## RaLaFeO4 [I4mm]
r2SCAN+U results
energy of formation: -2.78 eV per atom

## Se$_{4}$SiSn$_{2}$ [#14]
r2SCAN+rVV10 results
energy of formation: -0.49 eV per atom

## C$_{14}$H$_{15}$BrO$_{3}$ [#4]
r2SCAN+rVV10 results
energy of formation: -0.22 eV per atom

## Tl3ScSe3 [P21/m]
r2SCAN+rVV10 results
energy of formation: -1.01 eV per atom

## C$_{5}$H$_{2}$F$_{4}$N$_{2}$ [#14]
r2SCAN+rVV10 results
energy of formation: -0.68 eV per atom

## Al$_{3}$Mn$_{2}$ [#2]
r²SCAN results
energy of formation: -0.26 eV per atom
experimental value: Al3Mn2 (phase not stated): formation enthalpy -15.3 kcal/mol (298 K)

## Ba2ZnSbS5 [Cmc21]
r2SCAN+rVV10 results
energy of formation: -1.38 eV per atom

## BiF$_{5}$Tl$_{2}$ [#71]
r²SCAN results
energy of formation: -2.22 eV per atom

## Ca$_{2}$CrNb$_{2}$O$_{8}$ [#2]
r2SCAN+U results
energy of formation: -2.97 eV per atom

## Cu$_{4}$Pt$_{5}$Zn [#123]
r²SCAN results
energy of formation: -0.26 eV per atom

## NbFe4B2 [Cmmm]
r²SCAN results
energy of formation: -0.27 eV per atom

## La6RuTe5 [C2/m]
r2SCAN+rVV10 results
energy of formation: -1.59 eV per atom

## KHgBC3N3Cl [P21/c]
r²SCAN results
energy of formation: -0.24 eV per atom

## O$_{3}$RaZn$_{2}$ [#139]
r²SCAN results
energy of formation: -1.94 eV per atom

## Ir$_{2}$La$_{6}$SSe$_{3}$ [#12]
r2SCAN+rVV10 results
energy of formation: -1.80 eV per atom

## Y4Pd [I-42d]
r²SCAN results
energy of formation: -0.29 eV per atom

## BNi$_{2}$ [#225]
r²SCAN results
energy of formation: -0.25 eV per atom
experimental value: BNi2 (tetragonal, I4/mcm): formation enthalpy -63.8 kJ/mol, or -0.22 eV/atom (298 K)

## Ca$_{3}$Mg$_{7}$Pd$_{4}$ [#12]
r²SCAN results
energy of formation: -0.49 eV per atom

## Cs2BaCdBi2 [Pmc21]
r2SCAN+rVV10 results
energy of formation: -0.71 eV per atom

## In$_{6}$LaRh$_{4}$ [#121]
r²SCAN results
energy of formation: -0.53 eV per atom

## KMnCr2O8 [P-1]
r2SCAN+U results
energy of formation: -1.87 eV per atom

## Sr2CeCrO6 [P21/c]
r2SCAN+U results
energy of formation: -3.02 eV per atom

## CaGe$_{2}$SrZn$_{2}$ [#164]
r²SCAN results
energy of formation: -0.63 eV per atom

## AuGa$_{4}$Pd$_{3}$Sr$_{2}$ [#115]
r²SCAN results
energy of formation: -0.71 eV per atom